Simulation summary

YCu4Si2 [Cmmm] by DFT (r2SCAN) -> heat of formation -0.42 eV/atom
LaMg9Al3 [C2/m] by DFT (r2SCAN) -> modulus of elasticity in shear 34.8 GPa, modulus of elasticity 84.4 GPa, Poisson's ratio 0.21, density ρ 2.54 g/cm^3, bulk modulus of elasticity 49.1 GPa, A_U 0.10
Li4MnF7 [P-1] by r2SCAN+U -> effective electron mass at 2° to the [101] direction 6.2 m_e, effective electron mass at 19° to the [10−1] direction 10 m_e
C7H9Cl3GaN [P-1, triclinic] by r2SCAN+rVV10 -> minimum hydrogen–carbon bond distance d_min 1.08 Å, minimum nitrogen–carbon bond distance d_min 1.34 Å, shortest C–C distance 1.39 Å, minimum nitrogen–gallium bond distance d_min 1.96 Å, minimum gallium–chlorine bond distance d_min 2.16 Å